{"formula": "C1 Hf1 N2 Zr2", "sg": "P-3m1, trigonal", "case": "(10-10) slab, 5.6 Å thin film", "xc": "DFT (PBEsol)", "N(E) within ~0.2 eV of EF [states/eV per atom]": 0.555}
{"formula": "MgZnO2", "sg": "R-3m", "case": "neutral Mg-on-Zn antisite, under +2.4% of biaxial strain in the (0001) plane ({111} on the underlying cubic axes), 28-atom cell, from the pure elements", "xc": "DFT (PBEsol)", "formation energy E_f [eV]": -2.82}
{"formula": "ordered Ge₀.₅Si₀.₅O₂", "sg": "P2₁/c, monoclinic", "case": "(001) slab, 9.4 Å thin film", "xc": "HSE06@PBE", "computed band gap [eV]": 4.49}
{"formula": "zirconium mononitride (ZrN)", "case": "(10-10) slab, around 8 Å in thickness", "xc": "DFT (PBEsol)", "E_vac − EF [eV]": 3.44}
{"formula": "Mo1 S3 Se3 W2", "sg": "Cm, monoclinic", "xc": "HSE06@PBE", "computed direct band gap [eV]": 2.129}
{"formula": "ordered Mg₀.₅Cd₀.₅Se₀.₂₅Te₀.₇₅", "sg": "Pmmm, orthorhombic", "case": "neutral cadmium on the magnesium site (CdMg), supercell size: 32 atoms", "xc": "DFT (r2SCAN)", "mean outward relaxation of the nearest neighbours around the defect [Å]": 0.039, "maximum host-atom displacement Δr_max [Å]": 0.072}
{"formula": "ordered Sc₀.₅Ga₀.₅N", "sg": "R-3m, rhombohedral", "case": "silicon replacing nitrogen (SiN), substitution level 1/14", "xc": "WC", "remark": "doubtful", "total spin moment per cell [μ_B]": 0.289, "maximum site-projected spin moment [μ_B]": 0.073}
{"formula": "calcium acetylide (CaC₂)", "sg": "I4/mmm, tetragonal", "case": "(001) slab, 15.8 Å thin film", "xc": "rVV10", "remark": "doubtful: it includes the strain energy of another functional's geometry", "γ_surf [J/m²]": 0.84}
{"formula": "Co-Ni-Cu compound CoNiCu", "case": "(100) slab, approximately 12 Å in thickness, {0001}-oriented in the parent hexagonal frame, ruthenium in place of the outermost cobalt", "xc": "DFT (r2SCAN)", "E_vac − EF [eV]": 5.39}
{"formula": "Ge7 Si6 Sn1", "sg": "R3, rhombohedral", "case": "bismuth replacing germanium (BiGe) (site 3 of 3), substitution level 1/21", "xc": "DFT (LDA)", "remark": "doubtful: it includes the strain energy of another functional's geometry", "substitutional energy [eV]": 1.59}
{"formula": "Mn3MgC", "sg": "Pm-3m", "xc": "PET-OMat-S (machine-learned potential)", "longitudinal wave speed cL in a polycrystal [km s⁻¹]": 6.101, "polycrystalline shear wave velocity [km s⁻¹]": 3.460, "θD^el [K]": 503.4}
{"formula": "tetragonal WO3", "sg": "P4/ncc", "case": "Nb substituting for W, 1 in 8", "observed": "undoped WO3 (P21/c): band gap 2.75 eV", "xc": "PBE0", "remark": "doubtful", "computed widest band gap in the vicinity of the Fermi level [eV]": 1.322, "total spin moment per cell [μ_B]": 0.000, "maximum site-projected spin moment [μ_B]": 0.000}
{"formula": "rhombohedral molybdenum(IV) sulfide", "case": "freestanding sheet, thickness of 4 layers", "observed": "MoS2 (P63/mmc): electron affinity 4 eV", "xc": "DFT (LDA)", "remark": "doubtful", "CBM depth below vacuum [eV]": 4.48}
{"formula": "ordered Ge₀.₂₅Si₀.₇₅O₂", "sg": "Cmmm, orthorhombic", "case": "neutral missing silicon atom (VSi) (site 1 of 2), relative to the pure elements, supercell of 24 atoms", "xc": "DFT (PBE)", "formation energy E_f [eV]": 13.44}
{"formula": "niobium(IV) chloride (NbCl₄)", "sg": "C2/m, monoclinic", "observed": "formation enthalpy -694.5 kJ/mol (298 K)", "xc": "MACE-MPA-0+D3(BJ) (machine-learned potential)", "formation energy per atom [eV atom⁻¹]": -1.47}
{"formula": "S2 Se2 Sn1 Zr1", "sg": "P2/m, monoclinic", "case": "freestanding sheet, thickness of 2 layers", "xc": "PBE+D3(BJ)", "E_vac − EF [eV]": 5.93}
{"formula": "V5B2Si", "sg": "Fmmm", "case": "O substituting for B, 1 in 8", "xc": "DFT (PBEsol)", "substitutional energy [eV]": -0.75}
{"formula": "magnesium zinc oxide (MgZn₂O₃)", "sg": "Cm, monoclinic", "xc": "DFT (r2SCAN)", "formation energy per atom [eV atom⁻¹]": -2.09}
{"formula": "nickel copper silicide (NiCuSi)", "sg": "F-43m, cubic", "xc": "DFT (PBEsol)", "formation energy per atom [eV atom⁻¹]": -0.14}
{"formula": "ordered GeSe₀.₅S₁.₅", "sg": "C2, monoclinic", "xc": "DFT (PBE)", "remark": "doubtful: it includes the strain energy of another functional's geometry", "mixing enthalpy with respect to I-42d GeSe₂ and I-42d GeS₂ [meV/atom]": 1.997}
{"formula": "ordered In₀.₅Ga₀.₅Sb", "sg": "P3m1, trigonal", "case": "(11-20) slab, 4.4 Å thin film", "xc": "DFT (PBEsol)", "γ_surf [J/m²]": 0.38}
{"formula": "ordered BeSe₀.₅S₀.₅", "sg": "P-4m2, tetragonal", "xc": "HSE06@PBE", "computed band gap [eV]": 3.35}
{"formula": "Ta-Mo compound Ta₂Mo₃", "sg": "Fmmm, orthorhombic", "case": "(010) slab, 4.6 Å thin film", "xc": "DFT (r2SCAN)", "remark": "doubtful: it includes the strain energy of another functional's geometry", "γ_surf [J/m²]": 2.81}
{"formula": "ordered GaTe₀.₅Se₀.₅", "case": "freestanding sheet", "xc": "DFT (LDA)", "remark": "doubtful", "CBM depth below vacuum [eV]": 4.32}
{"formula": "C5 Pb1 Si4", "sg": "R3m, rhombohedral", "xc": "DFT (PBE)", "a-axis lattice constant [Å]": 3.219, "c [Å]": 39.97}
{"formula": "tin cadmium telluride (SnCdTe₂)", "sg": "R-3m, rhombohedral", "case": "(11-20) slab, 8.7 Å thin film", "xc": "DFT (PBEsol)", "⟨dNN⟩ [Å]": 2.848, "distance between the top and bottom atomic planes of the slab [Å]": 7.196, "shortest interatomic contact [Å]": 2.809}
{"formula": "Ag-Cu-In compound Ag₂CuIn", "sg": "P3m1, trigonal", "xc": "DFT (r2SCAN)", "computed band gap [eV]": 0.00}
{"formula": "K2NiF4-type Ba₂RuO₄", "sg": "I4/mmm, tetragonal", "case": "(001) slab, 6.8 Å thin film", "xc": "DFT (PBE)", "net magnetization [μB per atom]": 0.27}
{"formula": "C2 P1 Ta1", "sg": "R3m, rhombohedral", "case": "(11-20) slab, 15.2 Å thin film", "xc": "DFT (PBEsol)", "distance between the top and bottom atomic planes of the slab [Å]": 13.81}
{"formula": "ordered Hg₀.₅Zn₀.₅Te", "sg": "R3m, rhombohedral", "xc": "PET-OMAD-S (machine-learned potential)", "average volume per atom [Å³/atom]": 31.2}
{"formula": "ordered Ta₀.₂₅Nb₀.₇₅C", "sg": "Pmm2, orthorhombic", "case": "molybdenum replacing tantalum (MoTa), substitution level 1/4", "xc": "DFT (PBE)", "N(E) within ~0.4 eV of EF [states/eV per atom]": 0.234}
{"formula": "aluminium antimonide (AlSb)", "sg": "F-43m, cubic", "case": "(110) slab, 6.5 Å thin film", "observed": "AlSb (F-43m): smallest direct gap 2.22 eV (single crystal, 300 K, p-type, electroreflectance)", "xc": "LAK", "remark": "doubtful: the gap is so narrow that the bands may be crossed or inverted", "computed direct band gap [eV]": 0.603}